Simulation summary

Mn diffusion along the coherent interface of Cu(111) with two sheets of h-BN, matched at 1:1 surface cells, rotated by 0°, BN strained by 0.7% and 0.7% by r²SCAN+rVV10 (remark: the same calculation in r2SCAN missed its lab check; an idealized interface) → ΔE for moving the solute from its most stable bulk Cu site to the segregation site (negative = downhill) -0.09 eV
Hf(cyclo[C(CH2)CHCHCHCH]) adsorbed on Hf/N-terminated HfN(100) by rev-vdW-DF2 (remark: this method missed its lab check) → formation energy with Hf(s), CH₄(g) and H₂(g) as reference states 5.68 eV
thermal atomic layer deposition of ScSi on the Sc/Si-terminated ScSi(010) surface (axes c < a < b) using ScCl₃, followed by Si₂Cl₆ and then H₂, doses: 10 Pa for 2 s then 100 Pa for 10 s then 100 Pa for 10 s, with 5 s purges by a mean-field microkinetic model on rev-vdW-DF2 (worse than guessing on published processes) (remark: this model missed its lab check; the model has no silicide that is richer in Si; some by-products' volatility is assumed; saturation is unsure, as dense layers rebuild the surface; no growth of ScSi; that may be false, as this functional puts deposition too far uphill; growth may be false, as a reactant would probably just condense) → net growth per cycle (GPC) of Sc at 200 °C 0.00 atoms/nm², net growth per cycle (GPC) of Sc at 300 °C 0.00 atoms/nm²
non-crystalline Ga-Zn oxide of metal composition Ga:Zn = 1:1, Zn atom (neighbours O at 1.92, 2.02 and 2.19 Å; nearest metal Zn at 2.78 Å; 2.73 Å from the defect) with the most spin in its sphere at an O vacancy holding one H (charge 0; as H on metal; the missing O was bonded to 1 Ga and 3 Zn; nearest metals Zn at 1.7 Å, Zn at 2.0 Å, Ga at 2.2 Å, Zn at 2.7 Å and Zn at 3.0 Å) by HSE06 on r²SCAN geometries (remark: a learned potential made the glass; it may ionize in a larger cell; this form is never the stable one in HSE06) → atomic s spin population ρs in the PAW sphere 0.090 electrons, np↑ − np↓ within the atomic PAW sphere 0.054 electrons, nd↑ − nd↓ in the atom's PAW sphere 0.006 electrons
Q³ α-cristobalite SiO₂(101) surface (4.9 SiOH nm⁻²), band of the bend of OH bonded to Si (mixed with the motion of the slab's own bonds; the lower in wavenumber of 2 such; 2 modes per cell) at the reacting site after the step O-SiMe3* + ZrCl4 → O-ZrCl3* + SiMe3Cl (earlier: SiMe3(NMe2) binds at O-H and loses NMe2 as HNMe2), 1.6 nm² cell by r²SCAN+rVV10 (remark: not checked against measurements; the product may have lower forms; less sure, as it couples to atoms that were held) → infrared intensity per cell for polarization perpendicular to the surface 110 km/mol
reaction H2* + I* → HI* + H* on Al-terminated Al3Ta(110) precovered with 6.5 I per nm², 1.4 nm² cell by harmonic transition-state theory on optB88-vdW//rev-vdW-DF2 (remark: the same calculation in rev-vdW-DF2 missed its lab check on clean surfaces' barriers; the layer rearranges into a higher form than its reference, and a lower one may exist; an adsorbed state may be short-lived; the layer has a lower arrangement that the search missed; only an estimate, as no saddle converged) → log10 of the forward rate constant in s⁻¹ at 200 °C, per site at unit coverages -1.4, log10 of the forward rate constant in s⁻¹ at 300 °C, per site at unit coverages 0.6, log10 of the forward rate constant in s⁻¹ at 400 °C, per site at unit coverages 1.9
reaction Ir(CH2CHCHCH2)(Cp)* → Ir(Cp)* + CH2CHCHCH2* on Ir(211) precovered with 7.7 NH per nm², 1.82 nm² cell by rev-vdW-DF2 (remark: this method missed its lab check on clean surfaces' barriers; the barrier may be too high, as the path starts above the reactants' lowest state; any barrier to entering the layer is left out) → TS energy vs. gas-phase reactant -1.65 eV
In-Ga-Zn oxide (amorphous, 1:4:1 metal atomic ratio), O atom (bonded to 1 In and 2 Ga; 3.11 Å from the defect) at interstitial H (charge +1; as a hydroxyl; nearest metals Ga at 2.3 Å, Ga at 2.4 Å, Ga at 2.7 Å, Ga at 3.0 Å and Ga at 3.0 Å) by LAK on r²SCAN geometries (remark: such values missed their lab check; a learned potential made the glass) → NQCC C_Q for ¹⁷O 2.71 MHz
C on O's site with added H near the interface of amorphous Al2O3 on β-Ga2O3(-201), 3.4 Å into the β-Ga2O3 from interface 1 by DFT-HSE06 (remark: one site in one model; includes a wider rearrangement of the stack; an unsure charge correction; not checked against measurements) → energy released on binding a free H atom, with the defect in charge state +3 both before and after 3.12 eV
In-Ga-Zn oxide (amorphous, 3:1:2 metal atomic ratio), O atom (bonded to 1 In, 1 Ga and 1 Zn; to 1 In, 1 Ga and 2 Zn without the defect; 4.00 Å from the defect) at interstitial H (charge -1; as a hydroxyl; nearest metals Ga at 2.3 Å, Zn at 2.5 Å, In at 2.6 Å, In at 2.8 Å and Zn at 2.8 Å) by DFT-r2SCAN (remark: such values missed their lab check; a learned potential made the glass; it may ionize in a larger cell; metals trap two of the electrons, and in HSE06 such forms are almost never as stable as charge +1) → NQCC C_Q for ¹⁷O 4.76 MHz, asymmetry ηQ of the quadrupole coupling tensor 0.34
the aqueous cleavage of the Si-H bond of SiH3-H by F⁻ with NH4⁺, 3 further explicit waters, etchant at 1 mol/L, its parts already together, associative path by ωB97M-V/C-PCM//B3LYP-D4 (remark: this method missed its lab check) → Gibbs free energy of the reactant complex relative to the separated reactants at 25 °C 31.0 kJ mol⁻¹, G_rel of the 1st TS (forming Si–F bond, 25 °C, zero at separated reactants) 59.7 kJ mol⁻¹, Gibbs free energy change for forming the intermediate adduct from the separated reactants at 25 °C 51.3 kJ mol⁻¹, Gibbs free energy of TS2 (Si–H bond cleavage with H transfer) relative to the separated reactants at 25 °C 84.7 kJ mol⁻¹, G_rel of the product complex (25 °C, reference: infinitely separated reactants) -35.2 kJ mol⁻¹
acetylacetone (enol) adsorbed on fluorinated monoclinic ZrO2(001), with 7.5 bridging F per nm², coverage 0.93 per nm², intact by HSE06-D3//r²SCAN+rVV10 (remark: not checked against measurements) → electronic adsorption energy ΔE_ads, exothermic negative -1.46 eV
4H-SiC (P6₃mc, #186), defect pair of a vanadium-on-silicon substitution and a phosphorus-on-carbon substitution, 4H polytype, charge +1, spin 1/2, on the quasi-cubic site of C and the quasi-cubic site of Si, about Cs symmetry, nucleus: Si with 3 C at 1.86 to 1.87 Å and 1 P at 2.17 Å, 3.76 Å from the atom with the most spin, mean of 2 alike by r²SCAN on HSE06 geometries (remark: the isotropic part lacks core polarization) → ²⁹Si a_iso -11.7 MHz, anisotropic part b of the silicon-29 hyperfine interaction (where A∥ = a + 2b) -1.24 MHz
the aqueous cleavage of the Si-N bond of Si(NH2)2F-N(SiH3)2 (a cluster model of silicon nitride) by H3PO4 with H3O⁺, 3 further explicit waters, etchant at 1 mol/L, its parts already together, associative path by r²SCAN-D4/SMD//B3LYP-D4 (remark: this method missed its lab check) → ΔG(TS5) vs. separated reactants (2 H transfers, 25 °C) -65.4 kJ mol⁻¹, free-energy difference at 25 °C (fifth intermediate, an adduct, minus separated reactants) -90.4 kJ mol⁻¹, Gibbs energy ΔG of transition state 6 (silicon–nitrogen bond cleavage) at 25 °C referenced to the reactants at infinite separation -71.9 kJ mol⁻¹, G_rel of the product complex (25 °C, reference: infinitely separated reactants) -98.2 kJ mol⁻¹
fluorine-passivated Si₀.₅Ge₀.₅(100)-2×1 surface with a single F bonded to every dimer atom, etch step F2(g) → F (on a further Si) + F (on the site's own Si), with the surface's Ge-Si and Si-Ge parted (the first reaction of F2 near the Si-Si back bond of (*Ge)(*Si)SiF2; once the site has reacted with 1 F2), at a site with one Si that starts bonded to F at 1.59, F at 1.59, Si at 2.34 and Ge at 2.38 Å, 1.22 nm² cell by r²SCAN+rVV10 (remark: one random arrangement of the alloy; the saddle may be that of another motion) → Δμ⊥ per cell (initial surface → TS, outward positive) 0.04 e Å, Hirshfeld charge on the reacting Si atom at the transition state 0.34 e
(2×1) phase of Cl-covered Ge(001), neutral Al atom on Ge's site, 1.28 nm² cell by r²SCAN+rVV10 → mean distance from aluminum in the sixth atomic layer to its bonded host neighbours 2.45 angstrom, d̄(Al–host), ninth layer 2.45 angstrom, d̄(Al–host), top layer, without the site's Cl 2.45 angstrom